crystal	case	functional	remark	Z*(Hf), mean [e]	Z*(O), mean [e]
monoclinic (P21/c) HfO2	clamped to the polar phase's (101) plane at +1% biaxial strain, in its own lowest orientation	r²SCAN+rVV10	the monoclinic phase is strongly distorted	5.31	-2.66